BN (space group F4̄3m), iron dopant on a boron site, charge 0, spin 5/2, about Td symmetry, nucleus: B with 4 N at 1.54 to 1.57 Å, 5.13 Å from the atom with the most spin, mean of 12 alike by DD-PBE0 on HSE06 geometries → ¹¹B Fermi contact term A_iso 0.18 MHz, b(¹¹B) (A∥ = a + 2b) 0.18 MHz, e²qQ/h for ¹¹B 0.12 MHz, spin-up minus spin-down electron count in the atom's Voronoi cell 0.002 electrons